DFT results

PtGd$_{2}$As$_{2}$ [P6$_{3}$/mmc, No. 194] was studied in r²SCAN, where its net spin moment equals 1.42 μB per atom.
Within r²SCAN, Zn$_{2}$Rh$_{2}$Er$_{5}$ [I4/mmm, No. 139] (remark: 4f moments left out) is found to have a net spin moment of 0.00 μB per atom.
Within GGA-PBE, TiMnAs [P-62m] is found to have a net spin moment of 0.11 μB per atom.
ArTl2F6 [Fm-3m] was studied in r²SCAN, where its net spin moment equals 0.00 μB per atom.
KSi$_{3}$AsS$_{5}$ [P1, No. 1] was studied in r²SCAN+rVV10, where its net spin moment equals 0.00 μB per atom.
MnRe$_{2}$B$_{2}$ [Immm, No. 71] was studied in r²SCAN (remark: the magnetic order is undecided), where its net spin moment equals 0.31 μB per atom.
Li$_{2}$KP [Pmmn, No. 59] was studied in LAK, where its net spin moment equals 0.00 μB per atom.
AuPt$_{3}$ [R-3m, No. 166] was studied in r²SCAN, where its net spin moment equals 0.00 μB per atom.